Simulation summary

- alpha-alumina (space group R-3c), Ni_i, overall spin moment 1 μB when the defect charge is +1, 0 μB when it is 0: r2SCAN + one-dimensional multiphonon theory with HSE06 coupling (remark: one vibration describes it poorly; near or past the s-wave limit, so it only shows fast capture; such values missed their lab check badly, and real capture can be far faster) σn(T = 300 K) for direct multiphonon capture of an electron at a defect of charge +1 5.1e-12 cm²
- CaF2(111) facet, reaction Ca* + 2 F* + 2 HI(g) → Ca vacancy + CaI2(g) + 2 HF(g) at a top Ca atom (originally bonded to 7 F), surface unit cell of 1.52 nm²: ωB97M-V//r2SCAN+rVV10 (remark: r2SCAN+rVV10 missed its lab check on which materials etch) overall reaction energy per atom removed 5.97 eV
- HF2⁻-induced splitting of MoO2(OH)-OMoO2OH (MoO3 model cluster) at its Mo–O bond under aqueous conditions, 2 extra explicit H2O, [etchant] = 1 M, incoming ligand coordinates to the metal first: PBE0-D3(BJ)/SMD//B3LYP-D4 (remark: this method missed its lab check; includes the metal's uptake of water; the metal may hold too few waters; forms with a further bridge, which can be much lower, were left out) ΔG of the reactant complex vs. separated reactants (25 °C) -9.6 kJ mol⁻¹, ΔG of TS1 for Mo-F bond formation at 25 °C with respect to the separate reactants -0.1 kJ mol⁻¹, Gibbs free energy at 25 °C of intermediate Int1 (after the metal binds a new ligand other than water, before bond cleavage) referenced to the infinitely separated reactants -32.5 kJ mol⁻¹, relative Gibbs energy of TS2 (Mo-F formation and H transfer, 25 °C, separated reactants = 0) -17.3 kJ mol⁻¹, Gibbs free energy of the second intermediate (bond intact, new non-water ligand on the metal) relative to the separated reactants at 25 °C -17.1 kJ mol⁻¹, G_rel of the 3rd TS (H transfer, T = 25 °C, zero at separated reactants) -16.0 kJ mol⁻¹
- bare W(110) surface, N atom (bonded to 2 C and Si, and to W of the surface) of intact adsorbed SiMe3(NEt2), adsorbate coverage of 0.88 per nm²: r2SCAN ΔSCF on r2SCAN+rVV10 geometries (remark: not checked against measurements) core-level N 1s binding-energy shift (relative to N bonded to 2 C and Si in gaseous SiMe3(NEt2), after adding the adsorbate-free surface's work function) 0.84 eV, initial-state part of the N 1s shift (relative to N bonded to 2 C and Si in gaseous SiMe3(NEt2), after adding the adsorbate-free surface's work function) 3.23 eV, final-state (screening) part of the N 1s shift (relative to N bonded to 2 C and Si in gaseous SiMe3(NEt2), after adding the adsorbate-free surface's work function) -2.39 eV